Computed values

Si: the Si(001) surface with 1 B, 2 Cl and 2 H added, structure 5aa775 | PBEsol | energy from the start -0.06 eV
HfO2: polar orthorhombic HfO2 with 1 La and 2 O added, and 1 Hf removed, in charge state −1, structure efe20f | PBEsol | energy from the start 0.25 eV
SiO2: α-quartz with 3 C and 1 H added, and 3 Si removed, in charge state +1, structure f3069e | r2SCAN meta-GGA | energy from the start -0.36 eV